Calculated properties

surface reaction HCOOH(ads) → HCOO(ads) + H(ads) on Cp-covered Mo(110) (2.3 Cp nm⁻²), cell cross-section 1.75 nm^2 by harmonic transition-state theory on RPBE//rev-vdW-DF2 => log10 of the forward rate constant in s⁻¹ at 200 °C 8.4, log10 of the forward rate constant in s⁻¹ at 300 °C 9.2, log10 of the forward rate constant in s⁻¹ at 400 °C 9.7, lg(k_rev/s⁻¹) at 300 °C, site-normalised, unit coverages -1.6
RP-type layered perovskite Ca2TiO4, (001)-oriented film under +2% biaxial strain, space group P42/ncm, axes of the ideal Ruddlesden-Popper cell with a ≤ b by PBEsol (remark: the same calculation in PBEsol on the r2SCAN+rVV10 structure missed its lab check) => ε_∞,aa 5.12, high-frequency dielectric constant along b 5.12, optical-frequency dielectric constant for E ∥ c 4.78
regular Si-Si bond with added NH near the interface of SiO2 on Si(001) (model 3), Si side of interface 1, d = 1.6 Å by HISS (remark: one site in one model; shallow levels aren't counted; a lower structure may be missing) => single stable charge state over the full range of E_F in the Si gap 0.00 e
PbSnO3 with the perovskite structure, R3c, stress-free, axes a_pc ≤ b_pc ≤ c_pc by PBEsol (remark: not checked against measurements; the cell is polar, so this may be a frozen ferroelectric's response) => formal-charge ionic polarization 30.8 μC/cm²